r2SCAN predicts that hydrogen interstitial in a-SnO2 (q = -1, O–H group with O–Sn = 2.08, 2.09 Å and H···O = 1.24 Å to the next O) (remark: a learned potential made the glass; this method's wavenumbers just missed their lab check) has an O-H stretching vibration wavenumber without anharmonic correction of 1549 cm-1, a r(O–H) of 1.113 Å and a Bader charge of H of 0.63 e.